Calculated properties

Task: estimate the LAK result for dimolybdenum nitride (Mo₂N) (space group P3̄1m).
Answer: average DOS within approximately ±0.2 eV of the Fermi level 0.609 states/eV per atom

Q: What does HSE06 give for DyAg3Ga2 (space group P6/mmm) (remark: doubtful)?
A: The average DOS within approximately ±0.2 eV of the Fermi level is 0.974 states/eV per atom and the DOS spin polarization near EF is -61.81 %.

Q: What does WC give for NbAu₂Ag (space group P4/mmm)?
A: The average DOS within approximately ±0.2 eV of the Fermi level is 0.623 states/eV per atom and the average Fermi velocity is 5.411 10⁵ m/s.

Task: estimate the BEEF-vdW result for SrZn₂GeP (space group I4mm).
Answer: average DOS within approximately ±0.2 eV of the Fermi level 0.198 states/eV per atom

Q: What does r2SCAN give for YPd₂Cd (space group P6₃/mmc) (pressure: 9 GPa)?
A: The average DOS within approximately ±0.2 eV of the Fermi level is 0.443 states/eV per atom.

Q: What does LDA give for Pd₂NiSn (space group Fm3̄m)?
A: The average DOS within approximately ±0.2 eV of the Fermi level is 0.583 states/eV per atom and the average Fermi velocity is 5.923 10⁵ m/s.

Q: What does r2SCAN give for TaAlCo₄ (space group F4̄3m) (same cell size and shape as TaNiCo₄)?
A: The average DOS within approximately ±0.2 eV of the Fermi level is 1.188 states/eV per atom.

Q: What does r2SCAN+SOC give for YRhSi (space group P4/nmm)?
A: The average DOS within approximately ±0.2 eV of the Fermi level is 0.587 states/eV per atom.

Q: What does rev-vdW-DF2 give for SrHgSn (space group P6₃mc) ([0001] axis strained uniaxially by -2%)?
A: The average DOS within approximately ±0.2 eV of the Fermi level is 0.162 states/eV per atom.

Task: estimate the HSE06 result for ScZrRuPt (space group F4̄3m) ((001) biaxial strain, ε∥ = +2%, ε⊥ = 0).
Answer: average DOS within approximately ±0.2 eV of the Fermi level 0.594 states/eV per atom, average Fermi velocity 5.124 10⁵ m/s, strain-induced change in total energy 13.08 meV atom⁻¹ and mean biaxial stress (tension positive) 5.953 GPa

Task: estimate the r2SCAN result for CrB₃ (space group R3̄m) (remark: doubtful: the average over energy may be far from the value at the Fermi level itself, and can even change the other way).
Answer: average DOS within approximately ±0.2 eV of the Fermi level 0.162 states/eV per atom

Q: What does optB88-vdW give for Nb3In (space group Pm-3n) (at 3 GPa)?
A: The average DOS within approximately ±0.2 eV of the Fermi level is 1.555 states/eV per atom.

Task: estimate the optB88-vdW result for Pd₅Au (space group P4/mmm) (remark: doubtful).
Answer: average DOS within approximately ±0.2 eV of the Fermi level 1.800 states/eV per atom

Q: What does HSE06 give for Sc₃Rh₂ (space group P3̄m1)?
A: The average DOS within approximately ±0.2 eV of the Fermi level is 0.556 states/eV per atom.

Task: estimate the HSE06 result for MgYAg₂Si₂ (space group P3̄m1).
Answer: average DOS within approximately ±0.2 eV of the Fermi level 0.276 states/eV per atom

Task: estimate the HSE06 result for epsilon1-copper germanide ((001) biaxial strain, ε∥ = +1.5%, ε⊥ = 0).
Answer: average DOS within approximately ±0.2 eV of the Fermi level 0.203 states/eV per atom, strain-induced change in total energy 4.832 meV atom⁻¹ and mean biaxial stress (tension positive) 3.857 GPa

Q: What does r2SCAN+SOC give for Zr₂TaCN (space group C2)?
A: The average DOS within approximately ±0.2 eV of the Fermi level is 0.319 states/eV per atom.

Q: What does PBEsol give for CeCuGe (space group P6₃/mmc) (remark: doubtful)?
A: The average DOS within approximately ±0.2 eV of the Fermi level is 2.420 states/eV per atom.

Q: What does rVV10 give for TiPd2Zn3 (space group P4mm)?
A: The average DOS within approximately ±0.2 eV of the Fermi level is 0.540 states/eV per atom, the DOS spin polarization near EF is -7.80 % and the maximum local spin moment is 0.414 Bohr magnetons.

Q: What does vdW-DF-cx give for NbRh (space group P4/mmm) (strained +1.2% in shear between [100] and [001])?
A: The average DOS within approximately ±0.2 eV of the Fermi level is 0.823 states/eV per atom, the average Fermi velocity is 6.086 10⁵ m/s, the strain-induced change in total energy is 0.876 meV atom⁻¹ and the stress in shear is 1.475 GPa.

Q: What does rVV10 give for TaMn4Ru (space group F-43m) (-1% biaxial strain in the (111) plane)?
A: The average DOS within approximately ±0.2 eV of the Fermi level is 1.038 states/eV per atom, the strain-induced change in total energy is 3.939 meV atom⁻¹ and the mean biaxial stress (tension positive) is -4.935 GPa.

Q: What does PBEsol give for MnFeNiGa (space group F4̄3m)?
A: The average DOS within approximately ±0.2 eV of the Fermi level is 0.624 states/eV per atom, the average Fermi velocity is 1.602 10⁵ m/s, the DOS spin polarization near EF is 83.79 %, the GH is 87.49 GPa, the E_Hill is 230.4 GPa and the elastic stiffness constant C11 is 261.9 GPa.

Task: estimate the optB86b-vdW result for TaVN2 (space group Pmma).
Answer: average DOS within approximately ±0.2 eV of the Fermi level 0.374 states/eV per atom

Task: estimate the PBEsol+SOC result for Mn₃Ge (space group I4/mmm) ((100) in-plane biaxial strain of +1%) (remark: not the ground state).
Answer: average DOS within approximately ±0.2 eV of the Fermi level 0.761 states/eV per atom, maximum local spin moment 1.787 Bohr magnetons and magnitude of the largest atomic orbital magnetic moment 0.023 Bohr magnetons
Measurements on unstrained Mn3Ge (D0_22, I4/mmm) find an ordered moment of 3.4 μB (for Mn, 298 K, composition Mn3.4Ge, site I).

Task: estimate the rMS-RPBEl result for BaSbAs (space group Amm2) (pressure: 1.5 GPa) (remark: doubtful).
Answer: average DOS within approximately ±0.2 eV of the Fermi level 0.282 states/eV per atom

Q: What does r2SCAN give for Ta₂FeCoNi₄ (space group Cmmm)?
A: The average DOS within approximately ±0.2 eV of the Fermi level is 0.601 states/eV per atom, the DOS spin polarization near EF is -51.52 % and the maximum local spin moment is 2.171 Bohr magnetons.

Task: estimate the HSE06 result for WMoRuNi (space group Pmm2).
Answer: average DOS within approximately ±0.2 eV of the Fermi level 0.677 states/eV per atom and average Fermi velocity 4.373 10⁵ m/s

Task: estimate the optB86b-vdW result for MgZnInSn (space group P3m1).
Answer: average DOS within approximately ±0.2 eV of the Fermi level 0.414 states/eV per atom and average Fermi velocity 8.803 10⁵ m/s

Q: What does r2SCAN+SOC give for SrLaAg2Sn2 (space group P-3m1) (on the lattice of SrLaAg2Ge2)?
A: The average DOS within approximately ±0.2 eV of the Fermi level is 0.497 states/eV per atom.

Task: estimate the LDA result for HfGeN₂O (space group I4mm) (same cell size and shape as HfZrN₂O).
Answer: average DOS within approximately ±0.2 eV of the Fermi level 0.064 states/eV per atom

Q: What does HSE06 give for In₄BAs₅ (space group R3m) (same cell size and shape as Ga₄BAs₅)?
A: The average DOS within approximately ±0.2 eV of the Fermi level is 0.027 states/eV per atom.

Task: estimate the M06-SX result for Ta₂Pb (space group I4/mmm).
Answer: average DOS within approximately ±0.2 eV of the Fermi level 0.257 states/eV per atom and average Fermi velocity 7.948 10⁵ m/s